We ran DFT-LDA on orthorhombic KO$_{3}$Cl [#62] and found that its mean electron mass is 2.43 electron masses.

We ran PW91 on orthorhombic ordered AlP$_{0.75}$As$_{0.25}$ [#38] and found that its mean electron mass is 0.31 electron masses.

When rhombohedral GaAlO$_{3}$ [#146] (biaxially strained by +3% in the (0001) plane) is calculated with DFT (PBEsol), the mean electron mass is 0.31 electron masses.

We ran DFT-LDA on In2Ga2AlN5 [R3m] (+2% uniaxial strain along [11-20]) and found that its mean electron mass is 0.26 electron masses.

When monoclinic CdMg$_{2}$ZnS$_{3}$Se [#8] (+2.4% biaxial strain parallel to (001), zero out-of-plane strain) is calculated with PBEsol+D3(BJ), the mean electron mass is 0.18 electron masses.

When rhombohedral YSc$_{2}$Al$_{2}$N$_{5}$ [#160] (biaxially strained by +0.75% in the (10$\bar{1}$0) plane) is calculated with DFT (PBE) (remark: doubtful: the gap is so narrow that the bands may be inverted), the mean electron mass is 0.30 electron masses.

When tetragonal Sr$_{2}$HfPbO$_{6}$ [#123] is calculated with DFT (PBEsol), the mean electron mass is 0.23 electron masses.

When HfZr2SnO8 [Pmm2] is calculated with DFT (PBEsol), the mean electron mass is 0.45 electron masses.